Calculated properties

Within r2SCAN, K2SrCdSb2 in Pmc21 is found to have a decomposition energy for release of solid Sb of 1.35 eV per Sb atom. MgZrO3 in R3c was studied in derived from the RPA on formation and cohesion (on r2SCAN's orbitals), where its random-phase approximation (RPA) formation energy E_f normalized per O atom equals -5.64 eV. Within r2SCAN, SrIn2P2 in P63/mmc is found to have an E_form of -0.79 eV per atom. SrCoN in P4₂/mmc was studied in r2SCAN (remark: not an altermagnet), where its current spin polarization along the optimal direction equals 0.00 %, its maximum altermagnetic spin splitting equals 0.00 eV and its average altermagnetic (AM) splitting of opposite-spin bands equals 0.000 eV. Within r2SCAN+DMFT at 600 K with a fixed double counting, paramagnetic, SrCo4As12 in Im-3 (double counting: fixed, kelvin: 600) is found to have a DMFT bandgap Eg in the PM phase of 0.0 eV and a DMFT mass enhancement of 1.23. Mn2FeGe3 in Cmmm was studied in r2SCAN, where its E_form equals -0.08 eV per atom. Within r2SCAN, the (101) facet of Cs₂AgF₆ in I4/mmm is found to have an ionization potential (IP) of 6.76 eV. Pb₃O₄ in Pbam was studied in r2SCAN, where its net magnetization equals 0.00 μB per atom.